Relaxed structures from a DFT study of interstitial Cu at the threading screw (c-type) dislocation in GaN (P63mc)

They can include metastable forms and reference structures, such as a clean host or a free molecule. Learned potentials proposed many of the starting structures, and made any amorphous part.

The defect in the dipole's cell (CuGa336N336, charge -1), relaxed in r2SCAN:
673
Lattice="17.5781 -19.2567 2.5678 20.6375 19.2567 -2.5087 0 0 10.3674" pbc="T T T"
N 15.402 13.285 -1.412
N 16.974 10.527 -1.347
N 23.318 10.563 -1.299
N 24.903 13.328 -1.286
N 20.146 10.547 -1.245
N 18.563 13.304 -1.198
N 21.734 13.32 -1.162
N 20.143 16.078 -0.955
N 23.309 16.091 -0.989
Ga 13.749 8.701 -0.924
Ga 26.522 8.725 -0.873
Ga 15.353 11.446 -0.813
Ga 15.342 5.951 -0.661
Ga 24.92 5.982 -0.665
Ga 16.943 8.7 -0.688
Ga 23.329 8.726 -0.661
Ga 24.928 11.475 -0.725
Ga 20.137 8.713 -0.598
Ga 18.541 11.453 -0.625
Ga 21.735 11.467 -0.596
Ga 16.947 14.202 -0.587
Ga 18.539 5.962 -0.51
Ga 21.733 5.972 -0.509
Ga 20.138 14.208 -0.466
Ga 23.329 14.22 -0.507
Ga 16.946 3.215 -0.328
Ga 20.137 3.223 -0.28
Ga 23.323 3.229 -0.345
Ga 18.546 16.955 -0.255
N 4.254 3.242 -0.247
Ga 21.722 16.963 -0.226
Ga 12.193 0.465 0.022
Ga 15.374 0.469 -0.008
Ga 18.55 0.47 0.001
Ga 21.713 0.476 0.004
Ga 24.859 0.479 -0.015
N 7.497 3.232 0.06
N 32.797 3.253 0.069
N 9.264 0.392 0.236
Ga 2.638 2.289 0.236
Ga 23.37 -2.27 0.362
Ga 5.832 2.288 0.356
Ga 34.443 2.265 0.409
N 28.28 -3.16 0.472
Ga 13.82 -2.281 0.485
N 9.052 5.95 0.5
N 31.225 5.987 0.519
Ga 26.562 -2.257 0.585
Cu 30.333 0.435 0.554
N 29.495 3.309 0.734
N 10.618 8.703 0.689
Ga 24.969 -5.027 0.769
N 8.949 -3.145 0.783
N 10.737 3.217 0.807
N 29.656 8.748 0.759
N 7.434 -5.925 0.929
Ga 12.242 -5.021 0.917
Ga 10.634 -2.241 0.943
Ga 9.051 2.387 0.873
Ga 7.395 5.034 0.873
Ga 32.889 5.074 0.892
Ga 31.226 2.574 0.969
N 12.219 5.946 0.968
N 28.025 6.025 0.952
N 13.79 8.698 1.031
Ga 26.566 -7.783 1.07
N 31.44 -3.195 1.114
Ga 8.985 7.781 1.146
N 26.472 8.757 1.082
N 15.394 11.435 1.14
Ga 10.65 -7.77 1.156
Ga 28.158 -4.992 1.164
N 24.896 11.507 1.23
N 5.822 -3.165 1.32
N 26.402 3.291 1.35
N 15.365 5.922 1.295
N 24.863 6.002 1.287
N 16.962 8.686 1.265
N 23.299 8.74 1.292
N 18.555 11.461 1.328
Ga 29.74 -7.786 1.433
Ga 9.065 -4.983 1.372
N 13.792 3.14 1.437
Ga 10.582 5.027 1.389
Ga 29.657 5.109 1.372
N 18.542 5.935 1.444
N 21.713 5.956 1.444
N 20.133 8.709 1.355
N 21.723 11.486 1.357
N 16.984 14.218 1.365
N 23.313 14.256 1.447
Ga 7.479 -7.771 1.511
N 34.561 -3.183 1.501
Ga 12.161 7.79 1.53
N 20.145 14.237 1.487
Ga 29.855 -2.222 1.601
N 27.639 0.564 1.571
N 16.958 3.169 1.628
N 23.29 3.199 1.608
Ga 28.1 7.84 1.571
Ga 13.753 10.54 1.633
Ga 31.351 -5.048 1.653
N 7.169 -0.372 1.666
N 20.129 3.185 1.675
Ga 26.518 10.581 1.729
N 18.565 16.996 1.699
N 21.726 17.003 1.729
Ga 5.881 -5.031 1.791
N 4.182 -0.391 1.808
N 33.08 -0.352 1.811
Ga 26.487 5.115 1.84
Ga 15.343 7.785 1.833
Ga 15.371 13.253 1.823
Ga 7.403 -2.253 1.894
N 1.063 -0.411 1.852
N 36.157 -0.412 1.907
N 15.396 0.398 1.947
N 24.797 0.416 1.933
Ga 27.981 2.315 1.886
Ga 13.747 5.031 1.866
Ga 24.913 7.836 1.861
Ga 16.951 10.525 1.884
Ga 23.329 10.57 1.932
Ga 24.931 13.323 1.943
N 12.243 0.293 1.978
N 18.551 0.421 1.956
N 21.695 0.428 1.958
Ga 18.541 7.791 1.994
Ga 21.732 7.808 2.003
Ga 20.14 10.546 1.985
Ga 18.548 13.284 2.03
Ga 32.953 -2.264 2.116
Ga 12.225 2.222 2.054
Ga 16.943 5.044 2.095
Ga 23.322 5.066 2.085
Ga 21.736 13.304 2.068
Ga 4.26 -2.28 2.191
N 30.156 -0.398 2.157
N 2.632 2.354 2.192
Ga 20.136 5.053 2.16
Ga 23.33 16.058 2.239
N 15.394 -16.028 2.328
N 18.616 -16.02 2.258
N 17.001 -2.337 2.277
N 20.182 -2.331 2.254
N 23.367 -2.337 2.321
Ga 8.808 0.346 2.31
Ga 15.372 2.291 2.317
Ga 24.907 2.313 2.253
N 5.812 2.381 2.305
Ga 20.138 16.04 2.274
N 13.829 -2.359 2.436
Ga 18.549 2.301 2.393
Ga 21.729 2.308 2.387
N 34.472 2.372 2.371
N 17.006 -13.288 2.517
N 20.215 -13.285 2.516
N 18.602 -5.074 2.484
N 21.794 -5.075 2.525
N 18.608 -10.55 2.613
N 17.009 -7.811 2.636
N 20.206 -7.813 2.617
N 15.412 -5.079 2.589
N 26.588 -2.346 2.556
Ga 2.626 0.464 2.593
Ga 5.728 0.475 2.588
N 13.806 -13.27 2.68
N 23.426 -13.291 2.692
N 21.813 -10.55 2.685
N 15.409 -10.545 2.699
N 23.405 -7.811 2.75
N 24.988 -5.067 2.723
Ga 16.984 -0.453 2.699
Ga 20.138 -0.448 2.697
Ga 23.278 -0.443 2.714
Ga 26.451 -0.399 2.668
Ga 34.604 0.458 2.678
Ga 37.71 0.457 2.669
Ga 17.019 -16.973 2.809
N 13.812 -7.812 2.807
Ga 13.836 -0.457 2.755
Ga 31.649 0.594 2.777
N 8.967 2.272 2.829
N 7.424 5.061 2.826
N 32.874 5.134 2.845
N 25.013 -10.557 2.912
N 12.203 -10.529 2.933
N 12.23 -5.087 2.869
N 10.678 -2.419 2.903
N 31.286 2.521 2.863
N 26.594 -7.812 3.024
Ga 18.6 -3.204 2.975
Ga 21.777 -3.201 3.003
Ga 4.211 3.215 2.98
Ga 15.423 -14.225 3.147
Ga 18.611 -14.22 3.069
N 10.611 -7.764 3.113
N 28.181 -5.083 3.117
Ga 15.435 -3.209 3.069
Ga 10.716 -0.533 3.111
N 9.031 7.766 3.104
Ga 21.796 -14.22 3.151
Ga 17.018 -11.47 3.25
Ga 20.202 -11.466 3.245
Ga 17.022 -5.96 3.208
Ga 20.198 -5.957 3.18
Ga 24.964 -3.173 3.156
Ga 18.61 -8.714 3.262
Ga 21.792 -8.71 3.322
Ga 23.377 -5.949 3.301
N 9.011 -4.987 3.333
Ga 7.381 3.182 3.273
Ga 32.955 3.279 3.326
N 29.63 5.078 3.323
Ga 13.835 -11.453 3.41
Ga 23.383 -11.469 3.402
Ga 15.431 -8.714 3.353
N 29.783 -7.798 3.389
Ga 13.851 -5.971 3.392
Ga 12.3 -3.238 3.37
N 10.627 4.972 3.351
Ga 24.968 -8.716 3.531
N 7.434 -7.745 3.468
N 29.868 -2.542 3.524
N 12.203 7.752 3.488
N 28.065 7.817 3.528
Ga 12.239 -8.698 3.587
Ga 26.541 -5.96 3.584
N 31.424 -5.1 3.603
N 13.791 10.526 3.59
Ga 10.649 -11.448 3.712
Ga 10.655 -5.929 3.738
N 5.848 -4.976 3.75
Ga 28.129 -3.242 3.664
Ga 8.98 5.928 3.725
Ga 31.293 5.965 3.745
N 26.488 10.575 3.685
N 27.968 2.308 3.834
N 13.793 4.987 3.823
N 26.455 5.075 3.798
N 15.376 7.763 3.789
N 24.891 7.818 3.816
N 16.97 10.53 3.837
N 15.387 13.29 3.775
Ga 9.064 -8.684 3.919
Ga 28.148 -8.71 3.858
N 7.433 -2.168 3.853
Ga 29.638 3.236 3.922
N 18.553 7.778 3.947
Ga 10.572 8.701 3.916
N 20.145 10.548 3.938
N 23.314 10.568 3.886
N 24.9 13.333 3.898
Ga 29.742 -5.956 4.008
Ga 9.082 -3.162 3.988
Ga 29.784 -0.647 4.02
N 12.239 2.179 3.999
Ga 10.565 3.141 4.001
N 16.962 5.013 4.049
N 23.301 5.044 4.04
N 21.725 7.796 3.957
Ga 29.702 8.73 3.988
N 18.562 13.301 3.983
N 21.73 13.323 4.022
N 32.999 -2.263 4.061
N 4.263 -2.23 4.147
N 20.135 5.028 4.114
Ga 7.48 -5.925 4.157
N 24.867 2.288 4.215
Ga 12.153 5.935 4.196
Ga 28.102 5.988 4.196
N 20.133 16.079 4.23
N 23.303 16.093 4.195
N 15.376 2.248 4.27
N 18.549 2.265 4.348
N 21.717 2.275 4.343
Ga 13.749 8.701 4.259
Ga 26.517 8.737 4.314
Ga 31.397 -3.309 4.354
Ga 15.347 11.448 4.372
Ga 5.902 -3.174 4.546
N 2.664 0.505 4.545
N 5.858 0.538 4.52
Ga 15.342 5.951 4.522
Ga 24.912 5.997 4.522
Ga 16.941 8.701 4.495
Ga 23.325 8.732 4.525
Ga 24.925 11.48 4.46
N 26.381 -0.483 4.646
N 34.556 0.498 4.63
N 37.708 0.498 4.622
Ga 26.491 3.267 4.576
Ga 20.136 8.714 4.586
Ga 18.541 11.452 4.558
Ga 21.732 11.47 4.588
Ga 16.946 14.192 4.591
Ga 34.534 -3.233 4.716
N 13.768 -0.507 4.71
N 16.962 -0.491 4.653
N 20.135 -0.486 4.651
N 23.282 -0.488 4.668
N 31.386 0.454 4.731
Ga 13.739 3.203 4.66
Ga 18.538 5.963 4.674
Ga 21.73 5.976 4.674
Ga 20.133 14.209 4.718
Ga 23.326 14.222 4.677
N 17.028 -16.909 4.767
Ga 28.007 0.503 4.818
Ga 23.321 3.239 4.833
N 18.584 -3.229 4.93
Ga 7.512 -0.402 4.906
N 4.258 3.243 4.936
Ga 16.947 3.215 4.856
Ga 20.138 3.224 4.903
Ga 18.528 16.948 4.931
N 18.613 -14.169 5.023
N 15.383 -3.231 5.025
N 21.782 -3.231 4.959
Ga 4.27 -0.449 5.044
Ga 21.714 16.963 4.958
N 15.419 -14.164 5.102
N 21.806 -14.166 5.104
N 20.2 -5.968 5.134
N 24.985 -3.231 5.117
Ga 1.079 -0.462 5.086
Ga 32.963 -0.515 5.07
Ga 36.124 -0.477 5.144
N 10.464 -0.403 5.09
Ga 24.865 0.509 5.135
N 17.01 -11.435 5.203
N 20.209 -11.437 5.198
N 18.606 -8.703 5.215
N 16.998 -5.965 5.161
Ga 12.194 0.466 5.207
Ga 15.376 0.47 5.177
Ga 18.553 0.472 5.187
Ga 21.719 0.481 5.192
N 7.499 3.232 5.244
N 15.405 -8.695 5.307
N 21.808 -8.708 5.276
N 13.792 -5.959 5.348
N 23.404 -5.972 5.258
N 12.163 -3.204 5.333
N 32.876 3.251 5.263
N 23.409 -11.451 5.356
N 13.814 -11.418 5.364
N 9.264 0.392 5.421
Ga 2.644 2.289 5.421
Ga 15.446 -16.044 5.549
Ga 18.618 -16.044 5.486
N 12.199 -8.692 5.543
N 25.007 -8.726 5.487
N 26.599 -5.976 5.544
Ga 16.998 -2.282 5.507
Ga 20.181 -2.28 5.482
Ga 23.363 -2.268 5.548
Ga 5.834 2.288 5.54
N 28.201 -3.217 5.624
Ga 34.498 2.262 5.598
Ga 17.024 -13.294 5.747
Ga 20.201 -13.293 5.746
N 10.611 -11.444 5.668
N 10.59 -5.929 5.697
Ga 18.604 -5.033 5.714
Ga 13.82 -2.28 5.669
Ga 26.536 -2.246 5.743
N 9.053 5.949 5.684
N 31.246 5.967 5.703
Ga 18.611 -10.541 5.844
N 28.195 -8.73 5.816
Ga 20.201 -7.787 5.848
Ga 15.422 -5.035 5.82
Ga 21.788 -5.031 5.755
Ga 31.301 2.257 5.842
Ga 13.857 -13.268 5.916
Ga 23.379 -13.301 5.919
Ga 15.433 -10.533 5.931
Ga 21.793 -10.542 5.915
N 9.021 -8.689 5.875
Ga 17.019 -7.786 5.868
N 29.617 3.207 5.869
N 10.618 8.699 5.872
N 29.661 8.733 5.944
Ga 13.833 -7.785 6.038
Ga 23.385 -7.788 5.979
N 29.787 -5.957 5.968
Ga 24.967 -5.021 5.95
N 8.948 -3.142 5.967
N 10.739 3.216 5.992
Ga 24.976 -10.556 6.141
N 7.432 -5.92 6.113
Ga 12.242 -5.019 6.101
Ga 10.634 -2.24 6.127
Ga 9.052 2.387 6.058
Ga 7.396 5.033 6.057
Ga 32.893 5.034 6.09
Ga 12.241 -10.533 6.162
N 12.22 5.944 6.152
N 28.077 5.962 6.15
N 13.792 8.693 6.215
Ga 10.65 -7.764 6.341
Ga 26.558 -7.791 6.252
Ga 28.127 -5.024 6.347
N 31.402 -3.185 6.283
Ga 8.985 7.779 6.33
N 26.489 8.732 6.269
N 15.394 11.43 6.324
N 16.965 8.682 6.449
N 24.903 11.497 6.415
N 5.819 -3.162 6.505
N 26.495 3.17 6.533
Ga 29.722 5.005 6.543
N 15.369 5.92 6.479
N 24.902 5.956 6.476
N 20.141 8.7 6.539
N 23.314 8.721 6.478
N 18.563 11.449 6.511
N 21.73 11.478 6.541
N 17 14.191 6.544
Ga 29.738 -7.788 6.614
Ga 9.064 -4.981 6.556
Ga 29.694 -2.289 6.604
N 13.795 3.138 6.621
Ga 10.582 5.026 6.573
N 18.548 5.931 6.628
N 21.728 5.945 6.629
N 23.317 14.252 6.631
Ga 7.478 -7.766 6.696
N 34.551 -3.196 6.67
Ga 12.162 7.788 6.714
N 20.15 14.232 6.672
Ga 31.328 -5.04 6.844
N 28.2 0.342 6.804
N 16.965 3.166 6.813
N 23.327 3.18 6.793
Ga 28.117 7.799 6.753
Ga 13.756 10.535 6.819
N 7.167 -0.371 6.851
N 20.145 3.179 6.859
Ga 26.525 10.564 6.912
N 18.567 16.988 6.885
N 21.729 17.002 6.912
Ga 5.879 -5.029 6.976
N 1.043 -0.41 7.039
N 4.175 -0.39 6.993
N 32.965 -0.432 7.006
Ga 28.137 2.275 7.026
Ga 13.749 5.029 7.05
Ga 26.53 5.044 7.017
Ga 15.346 7.782 7.018
Ga 24.931 7.807 7.044
Ga 15.375 13.251 7.002
Ga 7.401 -2.251 7.078
N 36.102 -0.418 7.099
N 29.479 -0.344 7.128
N 15.403 0.397 7.132
N 18.572 0.419 7.141
N 21.752 0.424 7.146
N 24.943 0.407 7.096
Ga 16.953 10.522 7.067
Ga 23.337 10.557 7.116
Ga 24.934 13.317 7.126
N 12.246 0.292 7.162
Ga 12.227 2.222 7.239
Ga 18.545 7.788 7.178
Ga 21.74 7.799 7.188
Ga 20.146 10.538 7.17
Ga 18.558 13.269 7.215
Ga 32.93 -2.334 7.303
Ga 16.947 5.042 7.279
Ga 20.144 5.049 7.345
Ga 23.338 5.052 7.271
Ga 21.742 13.299 7.252
N 18.628 -16.017 7.442
Ga 4.256 -2.279 7.376
N 20.193 -2.329 7.438
N 2.628 2.353 7.376
Ga 23.333 16.056 7.422
N 15.426 -16.018 7.506
N 17.006 -2.336 7.461
N 23.393 -2.333 7.506
Ga 8.807 0.347 7.495
Ga 15.376 2.29 7.501
Ga 24.941 2.301 7.46
N 5.81 2.382 7.489
Ga 20.143 16.038 7.458
N 13.831 -2.359 7.62
Ga 18.558 2.3 7.578
Ga 21.748 2.306 7.574
N 34.459 2.338 7.556
N 17.012 -13.283 7.702
N 20.218 -13.283 7.7
N 18.605 -5.072 7.668
N 21.799 -5.07 7.709
N 26.624 -2.392 7.714
Ga 31.36 0.434 7.675
N 18.61 -10.547 7.798
N 17.009 -7.81 7.821
N 20.207 -7.81 7.801
N 15.414 -5.079 7.773
Ga 2.614 0.463 7.777
Ga 5.724 0.476 7.772
N 13.81 -13.275 7.871
N 23.427 -13.291 7.876
N 15.41 -10.545 7.885
N 21.814 -10.549 7.869
N 23.405 -7.81 7.933
N 24.992 -5.068 7.906
Ga 13.84 -0.457 7.938
Ga 16.995 -0.453 7.882
Ga 26.534 -0.469 7.863
Ga 20.169 -0.447 7.879
Ga 23.354 -0.439 7.896
Ga 34.509 0.431 7.857
Ga 37.675 0.452 7.851
N 31.25 2.335 7.862
Ga 17.036 -16.972 7.995
N 13.812 -7.813 7.992
N 8.966 2.273 8.013
N 7.424 5.061 8.01
N 32.851 5.058 8.043
N 25.012 -10.56 8.096
N 12.204 -10.533 8.118
N 12.23 -5.089 8.053
N 10.679 -2.419 8.087
N 26.59 -7.822 8.208
Ga 18.607 -3.201 8.159
Ga 21.791 -3.193 8.188
Ga 4.207 3.214 8.164
Ga 15.431 -14.223 8.333
Ga 18.615 -14.219 8.254
Ga 21.797 -14.22 8.335
N 10.611 -7.769 8.298
N 28.175 -5.121 8.307
Ga 15.438 -3.209 8.253
Ga 10.717 -0.533 8.294
N 9.031 7.767 8.287
Ga 17.02 -11.468 8.435
Ga 20.203 -11.465 8.429
Ga 18.612 -8.711 8.446
Ga 17.023 -5.959 8.392
Ga 20.201 -5.953 8.364
Ga 24.986 -3.176 8.352
Ga 32.851 3.16 8.449
Ga 15.431 -8.715 8.538
Ga 21.792 -8.709 8.506
Ga 23.379 -5.949 8.485
N 9.012 -4.989 8.517
N 29.87 -2.616 8.537
Ga 7.38 3.182 8.457
N 10.626 4.973 8.534
N 29.645 4.996 8.507
Ga 13.835 -11.46 8.596
Ga 23.382 -11.47 8.587
N 29.785 -7.811 8.571
Ga 13.851 -5.972 8.576
Ga 12.301 -3.239 8.554
Ga 24.966 -8.721 8.716
N 7.436 -7.753 8.652
N 12.203 7.753 8.672
N 28.072 7.792 8.707
Ga 12.239 -8.703 8.772
Ga 26.533 -5.976 8.777
N 31.42 -5.102 8.794
N 13.793 10.526 8.775
Ga 10.653 -11.468 8.895
Ga 10.655 -5.933 8.922
N 5.85 -4.979 8.933
Ga 28.145 -3.296 8.861
Ga 8.98 5.929 8.909
Ga 31.283 5.933 8.925
N 26.492 10.565 8.867
Ga 28.148 -8.716 9.041
N 7.434 -2.169 9.037
Ga 29.553 -0.835 9.05
N 27.967 2.224 8.983
N 13.793 4.987 9.007
N 26.462 5.036 8.969
N 15.376 7.763 8.973
N 24.897 7.804 8.996
Ga 9.065 -8.695 9.103
Ga 29.643 3.147 9.136
N 18.554 7.777 9.131
N 21.727 7.792 9.14
Ga 10.573 8.703 9.1
Ga 29.748 -5.975 9.196
Ga 9.082 -3.164 9.171
N 33.035 -2.351 9.242
N 12.238 2.179 9.183
Ga 10.564 3.141 9.184
N 16.962 5.013 9.233
N 23.304 5.034 9.223
Ga 29.702 8.717 9.169
Ga 7.481 -5.931 9.34
N 4.264 -2.231 9.331
N 20.135 5.026 9.297
N 24.869 2.262 9.411
Ga 12.153 5.935 9.38
Ga 28.106 5.958 9.364
Ga 31.378 -3.296 9.535
N 31.336 -0.038 9.479
N 15.375 2.248 9.454
N 18.547 2.265 9.531
N 21.715 2.272 9.526
Ga 5.903 -3.176 9.73
N 2.66 0.505 9.728
N 5.857 0.538 9.703
N 26.298 -0.588 9.778
N 16.959 -0.492 9.835
N 20.129 -0.489 9.83
N 23.269 -0.493 9.84
N 34.524 0.492 9.803
N 37.696 0.497 9.802
Ga 13.739 3.203 9.844
Ga 26.505 3.236 9.772
Ga 34.556 -3.273 9.911
N 13.767 -0.508 9.893
N 17.017 -16.915 9.952
N 18.584 -3.231 10.113
N 21.785 -3.233 10.143
Ga 7.511 -0.403 10.089
Ga 27.888 0.441 10.12
N 18.609 -14.174 10.207
N 15.383 -3.233 10.209
Ga 32.967 -0.57 10.201
Ga 4.268 -0.449 10.226
N 15.411 -14.182 10.287
N 21.804 -14.166 10.288
N 16.997 -5.969 10.345
N 20.2 -5.969 10.317
N 24.998 -3.243 10.313
Ga 1.073 -0.461 10.266
Ga 36.11 -0.475 10.32
N 10.464 -0.404 10.273
N 17.006 -11.443 10.388
N 20.207 -11.439 10.382
N 18.604 -8.706 10.399
N 23.405 -5.975 10.441
N 23.409 -11.45 10.54
N 13.804 -11.445 10.55
N 15.401 -8.705 10.492
N 21.808 -8.709 10.459
N 13.792 -5.964 10.532
N 12.163 -3.206 10.517
Ga 15.421 -16.065 10.737
Ga 18.609 -16.05 10.67
N 12.198 -8.703 10.728
N 25.011 -8.721 10.672
N 26.615 -5.962 10.736
Ga 16.998 -2.284 10.69
Ga 20.182 -2.281 10.665
Ga 17.015 -13.303 10.93
Ga 20.197 -13.295 10.93
N 10.608 -11.47 10.852
N 10.59 -5.934 10.88
Ga 18.604 -5.036 10.897
Ga 21.789 -5.033 10.938
Ga 18.607 -10.545 11.028
N 28.198 -8.728 10.999
Ga 20.2 -7.789 11.031
Ga 15.421 -5.038 11.003
Ga 13.834 -13.307 11.091
Ga 23.379 -13.301 11.103
Ga 15.424 -10.547 11.113
Ga 21.792 -10.544 11.098
N 9.022 -8.699 11.059
Ga 17.016 -7.791 11.051
Ga 13.831 -7.791 11.222
Ga 23.385 -7.79 11.163
N 29.8 -5.957 11.154
Ga 24.978 -10.553 11.325
Ga 12.236 -10.548 11.343
